Crystal, Symmetry, System, Method, Remark, Sharvin conductance [G₀], Ballistic electrical conductance divided by cross-section area [×10¹⁵ S/m²], Sharvin conductance per unit area relative to the bulk value, CRTA conductivity divided by the bulk value at identical τ
RhSi, P213, "freestanding [110]-oriented nanowire, 0.44 nm in diameter,, 8 atoms per unit cell, composition Rh4Si4, T = 300 K, transport along the wire axis", PBEsol on rescaled r2SCAN geometries, not checked against measurements; partly reconstructed from the ideal cut, 1.28, 0.641, 6.37, 8.66